Computed values

| Crystal | Symmetry | Theory | Magnetic moment per atom [μ_B/atom] |
|---|---|---|---|
| cubic Bi₄Hf₃Ni₄ | No. 215 | r²SCAN | 0.00 |
| triclinic B₂S₃ | No. 1 | r²SCAN | 0.00 |